Simulation summary

Fm-3m Pt(110) on F-43m SiGe(110), fit 2 by r2SCAN+rVV10 with HSE06 band edges (remark: this method failed a lab check: a barrier's change between two metals on one substrate) => electron injection barrier 0.877 eV, hole injection barrier 0.131 eV
NiSb(10-10) on top of rhombohedral Al$_{2}$O$_{3}$(11-23) by r2SCAN+rVV10 with HSE06 band edges (remark: this method failed a lab check: a barrier's change between two metals on one substrate) => electron injection barrier 4.96 eV, hole injection barrier 3.24 eV
NiAl(110) on top of SrTiO$_{3}$(110) by r2SCAN+rVV10 with HSE06 band edges (remark: this method failed a lab check: a barrier's change between two metals on one substrate) => electron injection barrier 0.141 eV, hole injection barrier 3.19 eV
RuO$_{2}$(101) on top of monoclinic ZrO$_{2}$(110) by r2SCAN+rVV10 with HSE06 band edges (remark: this method failed a lab check: a barrier's change between two metals on one substrate) => electron injection barrier 2.80 eV, hole injection barrier 2.40 eV